crystal, symmetry, system, theory, result
Pb2CdTe3 (001) surface, Immm, film 13.2 angstroms in thickness, r²SCAN, ionization energy 4.65 eV
V6GeSb, Pm-3, "zinc-on-germanium substitution (Zn_Ge), 1/4 substitution", GGA-PBEsol, density of states within about 0.4 eV of the Fermi level 1.223 states/eV per atom